DFT results

[r2SCAN] Ir2Zr2La in I4/mmm, No. 139: density of states within about 0.4 eV of the Fermi energy = 0.732 states/eV per atom
[r2SCAN+SOC] Al2Co in P4/mmm, No. 123, Pb_Al, substituted fraction x = 1/16: density of states within about 0.4 eV of the Fermi energy = 0.440 states/eV per atom
[HISS] Cu8FeBe7 in I4/mmm, No. 139, near configuration: density of states within about 0.4 eV of the Fermi energy = 0.212 states/eV per atom, spin polarisation in the vicinity of the Fermi level = -8.16 %, M_tot per cell = 6.106 Bohr magnetons, largest atomic spin magnetic moment = 3.156 Bohr magnetons
[HSE06] In7Pt3 in Im-3m, No. 229, Ti_In (4-fold site), substituted fraction x = 1/28: density of states within about 0.4 eV of the Fermi energy = 0.265 states/eV per atom
[rev-vdW-DF2] Ag5Cu in P-3m1, Mn substituting for Cu, 1 in 4: density of states within about 0.4 eV of the Fermi energy = 0.337 states/eV per atom, spin polarisation in the vicinity of the Fermi level = -23.41 %, M_tot per cell = 4.349 Bohr magnetons, largest atomic spin magnetic moment = 3.994 Bohr magnetons
[PBEsol] NiCoV2Si2 in P-4m2, No. 115, neutral Co_V, 24-site supercell: density of states within about 0.4 eV of the Fermi energy = 0.682 states/eV per atom, spin polarisation in the vicinity of the Fermi level = -24.88 %
[LDA] CuCsF3 in I4/mcm, No. 140: density of states within about 0.4 eV of the Fermi energy = 0.219 states/eV per atom
[rev-vdW-DF2] Ti2Nb4TaC7 in R-3m, No. 166, N_C (next to 6 Ti), 14.3% N doping: density of states within about 0.4 eV of the Fermi energy = 0.358 states/eV per atom